First-principles data

diffusion of subsurface H toward the Al-terminated Al3Ti(110) surface, the most weakly bound atom of an adsorbed layer of 10.0 H atoms/nm² (7 per cell), with the others left on the surface, from its most stable site 2.15 to 5 Å deep to that up to 2.15 Å deep, no tunneling / r²SCAN+rVV10 + harmonic transition-state theory on rescaled rev-vdW-DF2 geometries and vibrations (remark: not checked against measurements) / log₁₀ rate constant (s⁻¹) at 200 °C: 1.6 / log₁₀ rate constant (s⁻¹) at 300 °C: 3.6 / log₁₀ rate constant (s⁻¹) at 400 °C: 5.0
(101) surface of α-cristobalite SiO2 with a single-silanol density of 4.9 nm⁻², C atom (in C9H22N3, which has no bond to the surface; bonded to 3 H and C; one of 4 alike) of reacted N,N'-diisopropyl-N'',N''-dimethylguanidine (turned into C9H22N3 (with H from the slab, with no bond to the surface)), coverage 0.61 per nm² / PBEsol ΔSCF on r²SCAN+rVV10 geometries (remark: not checked against measurements; other products may be lower) / core-level C 1s binding-energy shift (relative to C bonded to 3 H and C in gaseous Hguan, a mean over 4 such atoms): 0.58 eV
the reaction AlH2(dmap)* → AlH2* + dmap* on Al/Cu-terminated θ-CuAl2(101), dmap: 1-dimethylamino-2-propoxide / harmonic transition-state theory on r²SCAN+rVV10//rev-vdW-DF2 (remark: the same calculation in rev-vdW-DF2 missed its lab check on barriers; a bond is so stretched that an adsorbate may be little more than its pieces; the barrier may be far too high, as the path may not begin at the reactant's lowest pose; DFT didn't follow the whole path) / 200 °C forward rate constant, log10(k/s⁻¹): 0.3 / 300 °C forward rate constant, log10(k/s⁻¹): 2.5 / 400 °C forward rate constant, log10(k/s⁻¹): 4.1
interstitial H near the interface of HfO2 on In-terminated InAs(001), 1.3 Å into the InAs from interface 1, the upper cation-terminated (001) face of InAs against HfO2, bonded to 1 O at charge +1, bonded to 1 O at charge -1 / HSE06 (remark: one site in one model; shallow levels aren't counted; its depth differs with its charge) / stable charge state for E_F from E_V to E_C in InAs: 1 e